LAK ΔSCF on r2SCAN geometries gives a Zn atom (neighbours O at 1.96, 2.00 and 2.02 Å; H at 1.65 Å; nearest metal Zn at 2.93 Å; 1.65 Å from the defect) at interstitial H (charge -1; as H on metal; nearest metals Zn at 1.7 Å, Zn at 1.7 Å, Zn at 3.2 Å, Ga at 3.3 Å and Ga at 3.3 Å) in a-Ga-Zn-O (cation ratio Ga:Zn = 1:1) (remark: not checked against measurements; a learned potential made the glass; usually not the lowest form at this charge; without the cell's charged background, about 0.2 eV higher per unit of positive charge) a core-electron binding energy shift ΔCEBE of Zn 2p from the Zn mean in the defect-free film of 0.09 eV.
rev-vdW-DF2//r2SCAN+rVV10 gives the etch step (*Si)2SiCl2 + Br(g) → (*Si)SiBrCl2 + *Si• (Br• breaking the Si-Si back bond; once the site has reacted with 1 Cl2) on Si(100)-(2×1), with one Cl on each dimer atom (1.18 nm² cell) (remark: r2SCAN+rVV10 missed its lab check on barriers; includes the strain of a crowded layer; semilocal DFT tends to lower or remove radicals' barriers; the path was followed in a higher electronic state) an activation energy E_a, referenced to the adsorbed state of 0.02 eV and an E_b,rev of 1.42 eV.
PBEsol on HSE06 geometries predicts that a vanadium-for-Si substitution complexed with F in an interstitial position in 4H-SiC (space group P63mc) (4H polytype, charge +1, spin 1/2, on the quasi-cubic site of Si, about C1 symmetry, nucleus: V with 1 F at 1.85 Å, 4 C at 1.91 to 2.14 Å and 3 Si at 2.52 to 2.57 Å, part of the defect and with the most spin) has a local spin population from Voronoi analysis of 0.800 electrons.
PBEsol predicts that cleavage through a sheet of interstitial H in the (110) plane of Fe (space group Im-3m) (4.55 H per nm² or 1 per 4 primitive cells of the plane, neutral cell, cut between atomic planes 1.97 Å apart) (remark: not checked against measurements) has a change in the work of rigid separation from the pure host value, per hydrogen atom of -0.81 eV, a maximum traction under rigid separation of 38.7 GPa and a relative change in peak traction with respect to the pure crystal of -4.1 %.
transition-state theory with Eckart tunneling on PBE0-D3(BJ)//ωB97X-D3(BJ) gives gas-phase ligand exchange between Sn(CH3)4 and SiCl(CH3)3 to form Sn(CH3)3Cl and Si(CH3)4 (remark: not checked against measurements) a log10(k_∞/cm³ molecule⁻¹ s⁻¹) at 100 °C of -42.2, a log10(k_∞/cm³ molecule⁻¹ s⁻¹) at 200 °C of -36.5, a log10(k_∞/cm³ molecule⁻¹ s⁻¹) at 300 °C of -32.7 and a log10(k_∞/cm³ molecule⁻¹ s⁻¹) at 400 °C of -30.0.
HSE06 gives the Zr-Zr pair (Zr_Y–Zr_Y) in cubic Y2O3 (charge -1, spin 1/2, on the Y site with 6 O at a mean 2.28 Å and the Y site with 6 O at a mean 2.28 Å, about C1 symmetry, nucleus: O with 1 Zr at 2.17 Å and 3 Y at 2.26 to 2.31 Å, 2.17 Å from the atom with the most spin) a PAW-sphere p spin population of the atom of 0.010 electrons.
RPBE on r2SCAN geometries predicts that a Ga-for-Si substitution in IrSi (space group Pnma) (remark: not checked against measurements) has a dissolution energy of Ga with elemental bulk Ga and Si as reference states of 0.85 eV.
r2SCAN molecular dynamics gives one impact of a neutral 50 eV Ar atom on α-quartz SiO2(0001) with 9.7 geminal silanols per nm² and an OH-for-Cl exchange density of 6.3 nm⁻² (incident along the normal, aimed at a point 0.1 Å from the highest Si atom, on a line that passes 1.97 Å from Cl 2.7 Å above the top and 1.32 Å from H 1.7 Å above the top, slab at 0 K, at the moment of the greatest force on the projectile) (remark: the total energy wasn't well conserved; one trajectory, not a mean) a projectile kinetic energy of 12.42 eV.
r2SCAN + harmonic transition-state theory gives an oxygen vacancy close to the interface between amorphous SiO2 and (-201) β-Ga2O3 (0.9 Å into the β-Ga2O3 from interface 2, total charge +1, reaction: H in the O vacancy → the vacancy + H on a nearby anion) (remark: one path at one site in one model; the products have a lower arrangement; only H's modes are counted; no tunnelling; not checked against measurements) a factor by which the reverse reaction is faster with hydrogen than with deuterium at 125 °C of 4.8 and a factor by which the reverse reaction is faster with hydrogen than with deuterium at 400 °C of 2.6.
DD-PBE0 on HSE06 geometries gives the La-Ta pair (La_Hf–Ta_Hf) in polar orthorhombic HfO2 (space group Pca21) (charge -3, spin 1/2, about C1 symmetry, nucleus: Ta with 6 O at 2.00 to 2.39 Å and 1 Hf at 2.93 Å, part of the defect and with the most spin) (remark: transition-metal guests' couplings missed their lab check; much of the isotropic part may be the PAW potential's error; the PAW potential made test molecules' isotropic parts too large; the electron may be partly the host's own; the orbital term is left out, and may be large; the isotropic part lacks core polarization) an A_iso(¹⁸¹Ta) of -263 MHz.
r2SCAN-D4//ωB97X-D3(BJ) gives the product complex of the gas-phase ligand exchange Ni(acac)2 + Al(CH3)2Cl → Ni(acac)Cl + Al(acac)(CH3)2 (triplet; acac: acetylacetonate) (remark: not checked against measurements; a ground state's spin is unsure) a ΔH(298 K) relative to separated reactants of -142.4 kJ mol⁻¹.
r2SCAN with half a core hole gives an O atom (neighbours Ga at 1.93 Å (which has 5 O), Zn at 1.98 Å (4 O), In at 2.25 Å (5 O), In at 2.37 Å (5 O); 2.55 Å from the defect) at an O vacancy (charge 0; the missing O was bonded to 1 In, 1 Ga and 1 Zn; nearest metals Ga at 1.4 Å, In at 1.8 Å, Zn at 2.0 Å, In at 3.6 Å and In at 3.8 Å) in amorphous In-Ga-Zn oxide (In:Ga:Zn = 2:1:1) (1 eV broadening, energy scale calibrated to ZnO's measured peak) (remark: not checked against measurements; a learned potential made the glass) an O K-edge XANES peak height (absolute cross section, peak 1 of 3) of 1.05 Mb, an O K-edge absorption cross section at the 2nd of 3 peaks of 1.01 Mb and an O K-edge absorption cross section at the 3rd of 3 peaks of 0.70 Mb.
RPBE//r2SCAN+rVV10 predicts that the etch step (*Sb)2(*SbH)GaBr → the surface without it + GaBr(g) (GaBr leaving; once the site has reacted with 1 HBr) on GaSb(110) at zero adsorbate coverage (in-plane supercell area: 1.58 nm2) (remark: not checked against measurements; it's only for a move to another site; the saddle may be that of another motion) has an E_a of 1.44 eV, a barrier for the reverse step, starting from the adsorbed products of 0.93 eV and a highest overall barrier between any state and a later state, with the desorption step counted of 1.44 eV.
PBEsol gives B in an interstitial position in quartz-type GeO2 (in the energetically most favorable arrangement on its migration route) (remark: depends on the cell's size; a rival form or path lies close; not checked against measurements) a relaxation volume in charge state +3 with the Fermi level at the valence band maximum of -7.5 Å^3 and a defect relaxation volume in charge state +3 at E_F = E_CBM of 7.4 Å^3.
HSE06 on r2SCAN+rVV10 geometries predicts that the polar Pca2₁ phase of ZrO2 with 6.25 cat.% Ca and 12.5 cat.% Nb (zero stress, single Zr26Nb4Ca2O64 SQS, homogeneous polarization switching via Pbcm, O ions crossing the cation planes) has a theoretical electronic band gap (at the transition state) of 4.30 eV.
PBEsol predicts that randomly placed Ti atoms on Al sites in RhAl (space group Pm-3m) (11.8 per 100 lattice sites, or 24% of the Al sites) has a density of states at the Fermi level of 0.57 states/(eV atom).
RPBE//rev-vdW-DF2 gives Al* on Rh(111) with 11.9 pre-adsorbed Al* per nm² (periodic surface cell of 1.01 square nanometres) (remark: the same calculation in rev-vdW-DF2 missed its lab check on clean surfaces; the surface itself rearranges; the layer rearranges into a higher form than its reference, and a lower one may exist; the search may have missed a lower arrangement of the layer) a formation energy referenced to solid Al of -0.50 eV and a change in adsorption energy relative to the clean surface (positive = weaker binding) of 0.25 eV.
RPBE//r2SCAN+rVV10 predicts that the reaction N2H4(g) + Cl* → N2H3* + HCl(g) (exchange with a surface group; the molecule's H atom bonds to the surface group's Cl atom, and the rest of the molecule stays on the surface) at a surface Ga atom on otherwise H-terminated GaN(0001) (75% H coverage of the top-layer atoms, H bonded to a neighbouring Ga, lateral cell area 1.05 nm²) (remark: not checked against measurements; the barrier may be largely the molecule's release from another site; the products lie above the transition state; the saddle covers only part of the step) has an E_a (relative to the adsorbed state) of 0.35 eV, an apparent barrier referenced to separated reactants of -0.82 eV and an energetic span δE, max(E_j − E_i) with state j after state i, desorption included of 1.59 eV.
r2SCAN on r2SCAN+rVV10 geometries predicts that an F atom (bonded to Ge of the surface; accepting an H bond from F) of reacted F2 (split into HF (with H from the slab, with no bond to the surface) and F (on Ge)) on Ge(100)-(2×1) with two H atoms per dimer, one at each end (adsorption density 0.78 nm⁻²) (remark: other products may be lower) has a ground-state Bader charge of F of -0.74 e, a QTAIM charge of F in the presence of the core hole, including the hole's charge of -0.02 e and a change in adsorbate Bader electron population from the ground state to the core-hole state (overestimates electron transfer) of 0.26.
rev-vdW-DF2 predicts that CH2CH2OH adsorbed on Ir(111) precovered with 2.9 CH2CHCH2 per nm² (1.03 nm² cell) has a net Bader charge of the adsorbate of -0.11 e, a change in work function due to adsorption of 0.02 eV and a wavenumber of the stiffest harmonic adsorbate mode of 3536 cm⁻¹.
r2SCAN ΔSCF on r2SCAN+rVV10 geometries predicts that an N atom (bonded to 2 C and Si, and to In of the surface; one of 2 alike) of intact adsorbed SiMe2(NMe2)2 on adsorbate-free In2O3(111) in the bixbyite structure (adsorption density 0.56 nm⁻²) (remark: its lab check passed, but had no case like this) has an E_B(N 1s) (adsorbate-free surface E_vac = 0, calibrated to one experimental line) of 404.87 eV.
r2SCAN+rVV10//rev-vdW-DF2 predicts that HCOOH* → HCOO* + H* on Ru(0001) with 3.1 nm⁻² of preadsorbed N,N'-dimethylacetamidinate (1.59 nm² cell, Me-amd: N,N'-dimethylacetamidinate) (remark: the same calculation in rev-vdW-DF2 missed its lab check on clean surfaces' barriers; the top lies below the separated reactants or products) has an activation energy from the adsorbed reactant of -0.10 eV and a reverse E_a relative to isolated adsorbed products of 1.35 eV.
r2SCAN+rVV10 predicts that a surface Co atom (bonded to 9 Co, and to 2 Si of the adsorbate; 0.1 Å above the adsorbate-free surface's top heavy atom) beside intact adsorbed Si2H6 on adsorbate-free Co(0001) (adsorption density 1.19 nm⁻²) (remark: partly dissociated, with a bond stretched by over 18%; at best metastable, as a reacted form is lower) has a min. Co-Co bond distance of 2.44 angstrom, a maximum Co–Co bond length of 2.56 angstrom and a d(Co–Si_ads) of 2.23 angstrom.
RPBE//rev-vdW-DF2 predicts that the reaction SiH3CH3* → SiH2CH3* + H* on Si-terminated Mo3Si(110) precovered with 17.7 F per nm² (1.35 nm² cell) (remark: the surface itself rearranges; the layer rearranges into a higher form than its reference, and a lower one may exist; the reactant is unbound in this method, so this means little) has an activation energy from the adsorbed reactant of 3.15 eV.
B3LYP-D4/C-PCM predicts that the aqueous cleavage of the Si-Si bond of Si(OH)-Si across the dimer of a nine-atom cage cut from Si(100) and capped with H (a cluster model of silicon) by F⁻ (3 additional explicit water molecules, 1 M etchant, associative mechanism) (remark: this method missed its lab check) has a ΔG(lower → upper point) at T = 25 °C using the barrier-determining pair from ωB97M-V of 37.5 kJ mol⁻¹.
r2SCAN + T-matrix and Boltzmann transport predicts that a Co-for-Zn substitution in B4 ZnO (neutral defect with 3 unpaired electrons, concentration 1 × 10²⁰ cm⁻³) (remark: this method missed its lab check; leaves out scattering by the defect's spin or reorientation; the change in the bonds probably reaches beyond the atoms calculated) has an average inverse phonon lifetime due to defects at 1.5 THz of 0.080 ns⁻¹, an average inverse phonon lifetime due to defects at 2 THz of 0.23 ns⁻¹, an average inverse phonon lifetime due to defects at 3 THz of 1.2 ns⁻¹ and an average inverse phonon lifetime due to defects at 4 THz of 1.3 ns⁻¹.
DD-PBE0 on HSE06 geometries gives C on O's site next to Sr on Zr's site in monoclinic ZrO2 (space group P21/c) (charge -1, spin 1/2, on the O site with 3 Zr at a mean 2.09 Å, about C1 symmetry, nucleus: C with 1 O at 1.44 Å and 2 Zr at 2.16 to 2.27 Å, part of the defect and with the most spin) a ¹³C isotropic hyperfine parameter a_iso of 68.7 MHz, a ¹³C anisotropic hyperfine parameter b (A∥ = a + 2b) of 61.1 MHz and a local spin population from Voronoi analysis of 0.692 electrons.
r2SCAN+rVV10 on rescaled rev-vdW-DF2 geometries gives H substituting for one Al atom in the outermost atomic layer of Al-terminated NiAl(100) (H sitting off-center within the vacancy, E_f of the vacancy included) (remark: the same calculation in rev-vdW-DF2 missed its lab check on pure metals; metastable, as the impurity lies lower away from the site) a seg. energy (ref. like site at depth 5.7 Å, negative favors this site) of -2.01 eV.
HSE06 ΔSCF predicts that an added W atom (bonded to 4 O at 1.74 to 1.82 Å; 1.4 Å into the amorphous InGaZnO4 from the interface) at W on Ga's site with added F (charge +2; at the interface) in a stack of amorphous InGaZnO4 capped with amorphous Al2O3 (remark: atoms' shifts narrowly missed their lab check; one small model of the interface; includes a wider rearrangement of the stack; atoms move off their sites) has a W 4f7/2 core-level binding energy referenced to the a-InGaZnO4 VBM (calibrated against one experimental line) of 33.68 eV.
r²SCAN gives interstitial O near the orthorhombic Hf0.5Zr0.5O2(100)/amorphous SiO2 interface (1.3 Å inward from interface 1 in amorphous SiO2, bonded to 1 O + 1 Si at q = 0 and to 1 Hf + 1 Si at q = -2) (remark: one site in one model; the same calculation in HSE06 missed its lab check) a U_eff (q = -1) of -0.93 eV.
RPBE predicts that a single In adatom on bare β-Mo2N(001) (remark: the same calculation in r2SCAN+rVV10 missed its lab check on barriers) has an E_a for hopping along the fast-diffusion direction of 0.399 eV.
r2SCAN+rVV10//rev-vdW-DF2 gives SiH3CH3* → CH3* + SiH3* on the Si/Ti-terminated C54-TiSi2(131) surface, indexed with a < b < c (remark: the same calculation in rev-vdW-DF2 missed its lab check; a lower path, on which other bonds change too, may exist) an activation energy from the adsorbed reactant of 1.16 eV and a transition-state energy referenced to the vapour-phase reactant of -0.08 eV.